Computed values

| formula | space group | theory | result |
|---|---|---|---|
| ZnSb | P-1 | r2SCAN+rVV10 | V_zz(Zn) 7.23 ×10²¹ V/m²; η of the EFG at Zn 0.16; abs(C_Q) for Zn 21.3 MHz; highest-frequency Zn NQR line 6.37 MHz; V_zz(Sb) 30.0 ×10²¹ V/m²; η of the EFG at Sb 0.32 |
| NH4CaBr3 | P2_1, no. 4 | r2SCAN+rVV10 | V_zz(Ca) 0.69 ×10²¹ V/m²; η of the EFG at Ca 0.54; abs(C_Q) for Ca 0.679 MHz; highest-frequency Ca NQR line 0.141 MHz; V_zz(N) -0.22 ×10²¹ V/m²; η of the EFG at N 0.36 |
| Ti2Mn2RhIrGe2 | P-4m2 | r2SCAN | V_zz(Ti) 0.92 ×10²¹ V/m²; η of the EFG at Ti 0.98; abs(C_Q) for Ti 5.49 MHz; highest-frequency Ti NQR line 1.05 MHz; V_zz(Rh) 0.21 ×10²¹ V/m²; η of the EFG at Rh 0.00 |
| CuGa2Se4 | P-42m, no. 111 | r2SCAN | V_zz(Cu) 0.58 ×10²¹ V/m²; η of the EFG at Cu 0.00; abs(C_Q) for Cu 3.09 MHz; highest-frequency Cu NQR line 1.55 MHz; V_zz(Ga) -0.75 ×10²¹ V/m²; η of the EFG at Ga 0.24 |
| BaZn13 | Fm-3c, no. 226 | r2SCAN | V_zz(Ba) 0.00 ×10²¹ V/m² |
| NaAlVF6 | P-31c | r2SCAN+U | V_zz(Na) 0.00 ×10²¹ V/m²; V_zz(Al) 0.41 ×10²¹ V/m²; η of the EFG at Al 0.00; abs(C_Q) for Al 1.46 MHz; highest-frequency Al NQR line 0.438 MHz; V_zz(V) 1.45 ×10²¹ V/m² |
| SrYAgS3 | C2/m, no. 12 | r2SCAN | V_zz(Y) 0.94 ×10²¹ V/m²; η of the EFG at Y 0.99 |
| C5H12N2O3 | P2/c, no. 13 | r2SCAN+rVV10 | V_zz(N) -7.92 ×10²¹ V/m²; η of the EFG at N 0.32; abs(C_Q) for N 3.91 MHz; highest-frequency N NQR line 3.25 MHz |
| Ca2NiCuN | P4/mmm, no. 123 | r2SCAN | V_zz(N) -0.39 ×10²¹ V/m²; η of the EFG at N 0.00; abs(C_Q) for N 0.191 MHz; highest-frequency N NQR line 0.143 MHz |
| V7Ni | I4/mmm, no. 139 | r2SCAN | V_zz(Ni) -0.14 ×10²¹ V/m²; η of the EFG at Ni 0.59; abs(C_Q) for Ni 0.534 MHz; highest-frequency Ni NQR line 0.282 MHz |
| LiTlHgF6 | P-31c, no. 163 | r2SCAN | V_zz(Li) -0.032 ×10²¹ V/m²; η of the EFG at Li 0.00; abs(C_Q) for Li 0.030 MHz; highest-frequency Li NQR line 0.015 MHz; V_zz(Tl) 13.5 ×10²¹ V/m²; η of the EFG at Tl 0.00 |
| Ca2AgGa12 | P4/nbm, no. 125 | r2SCAN | V_zz(Ca) -0.25 ×10²¹ V/m²; η of the EFG at Ca 0.22; abs(C_Q) for Ca 0.250 MHz; highest-frequency Ca NQR line 0.053 MHz |
| Rb2Y2US6 | C2/m, no. 12 | r2SCAN+rVV10 | V_zz(Rb) -5.43 ×10²¹ V/m²; η of the EFG at Rb 0.05; abs(C_Q) for Rb 17.5 MHz; highest-frequency Rb NQR line 8.76 MHz; V_zz(Y) 2.59 ×10²¹ V/m²; η of the EFG at Y 0.13 |
| TlPdPuS3 | Cmcm, no. 63 | r2SCAN | V_zz(Tl) -9.13 ×10²¹ V/m²; η of the EFG at Tl 0.68 |
| La3Rh2In3 | C2/m, no. 12 | r2SCAN | V_zz(Rh) 22.0 ×10²¹ V/m²; η of the EFG at Rh 0.32 |
| BaCa2MoN4 | Pmn2_1, no. 31 | r2SCAN | V_zz(Ba) 7.11 ×10²¹ V/m²; η of the EFG at Ba 0.51; abs(C_Q) for Ba 40.6 MHz; highest-frequency Ba NQR line 21.2 MHz; V_zz(Ca) 1.90 ×10²¹ V/m²; η of the EFG at Ca 0.61 |
| Sn3(PO4)F3 | R3, no. 146 | r2SCAN | V_zz(Sn) -25.2 ×10²¹ V/m²; η of the EFG at Sn 0.33; V_zz(P) 0.162 ×10²¹ V/m²; η of the EFG at P 0.00; V_zz(F) 10.6 ×10²¹ V/m²; η of the EFG at F 0.22 |
| YMnSi | P4/nmm | r2SCAN | V_zz(Si) 0.63 ×10²¹ V/m²; η of the EFG at Si 0.00 |
| Sc3Pd4Al4 | Immm, no. 71 | r2SCAN | V_zz(Al) 1.13 ×10²¹ V/m²; η of the EFG at Al 0.31; abs(C_Q) for Al 4.01 MHz; highest-frequency Al NQR line 1.18 MHz |
| Ca3Ni2O7 | Cmc2_1, no. 36 | r2SCAN+U | V_zz(Ni) -1.14 ×10²¹ V/m²; η of the EFG at Ni 0.17; abs(C_Q) for Ni 4.48 MHz; highest-frequency Ni NQR line 2.25 MHz |
| C5H4BrNO3 | Pna21 | r2SCAN+rVV10 | V_zz(N) -1.39 ×10²¹ V/m²; η of the EFG at N 0.90; abs(C_Q) for N 0.689 MHz; highest-frequency N NQR line 0.672 MHz; V_zz(Br) 76.5 ×10²¹ V/m²; η of the EFG at Br 0.01 |
| ErBiGeO5 | Pbca, no. 61 | r2SCAN | V_zz(Bi) -51.3 ×10²¹ V/m²; η of the EFG at Bi 0.12; abs(C_Q) for Bi 523 MHz; highest-frequency Bi NQR line 87.1 MHz; V_zz(Ge) -3.64 ×10²¹ V/m²; η of the EFG at Ge 0.87 |
| AgPdF5 | Immm | r2SCAN | V_zz(Ag) 8.85 ×10²¹ V/m²; η of the EFG at Ag 0.31 |
| Tl2Np2ZrSe6 | C2/m, no. 12 | r2SCAN+rVV10 | V_zz(Tl) -5.80 ×10²¹ V/m²; η of the EFG at Tl 0.01; V_zz(Zr) -1.06 ×10²¹ V/m²; η of the EFG at Zr 0.47; abs(C_Q) for Zr 4.51 MHz; highest-frequency Zr NQR line 1.30 MHz |